As measured, undoped SiSe2 (phase not stated) has a band gap of 2.4 eV. According to hybrid DFT (HSE06), a Ru substitutional on Si (site 2 of 2) in silicon diselenide (SiSe2) [P21/c, No. 14] (substituted fraction x = 1/8) (remark: doubtful) has a calculated maximum bandgap in the neighbourhood of the Fermi energy of 0.923 eV.